DFT results

Within transition-state theory on rev-vdW-DF2//r2SCAN+rVV10, RuO4 adsorbed on a full inhibitor layer of bis(dimethylamino)dimethylsilane (bound by SiMe2(NMe2)2 → SiC6H17N2* + ½ H2; 1.9 per nm²), less one molecule per cell, on bare Ru(0001) slab (1.57 nm² supercell, gas pressure 10 Pa) (remark: not checked against measurements; with estimated vibrations) is found to have a log10 of the equilibrium fractional coverage by the intact molecule, ignoring reactions (250 °C) of 0.0.

Within r2SCAN ΔSCF on r2SCAN+rVV10 geometries, a C atom (in C9H24HfN3; bonded to 2 H, N and C; one of 3 alike) of the adsorbed product of the step Hf(NEtMe)4 → Hf(NEtMe)3* + NEtMe* on bare monoclinic-phase HfO2 (-111) substrate (adsorbed at an areal density of 0.76/nm²) (remark: its lab check passed, but had no case like this; the product may have lower forms) is found to have a core-level C 1s binding energy (from the vacuum level of the adsorbate-free surface, calibrated to one measured line) of 290.99 eV.

Within r2SCAN+rVV10, the reaction SiH2CH3* + H* → SiH2* + CH4(g) (elimination from an adsorbed fragment; the group's CH3 leaves with the other site's H) at two bonded surface atoms (Si-SiH2CH3 and Si-H) on otherwise H-terminated Si(110) (slab area 1.25 nm² per cell) is found to have a zero-point correction to the activation barrier of -0.08 eV.

Within harmonic transition-state theory on rev-vdW-DF2, the reaction AlH(CH3)2* + TiBr4* → AlH(CH3)2Br* + TiBr3* on Al-terminated Al3Ti(110) (remark: this method missed its lab check on barriers; the program warned about an electronic state) is found to have a log10 of the forward rate constant in s⁻¹ (200 °C, per site at unit coverages) of 10.0, a log10 of the forward rate constant in s⁻¹ (300 °C, per site at unit coverages) of 10.6, a log10 of the forward rate constant in s⁻¹ (400 °C, per site at unit coverages) of 10.9 and a log10 of the backward rate constant in s⁻¹ (300 °C, per site at unit coverages) of 11.2.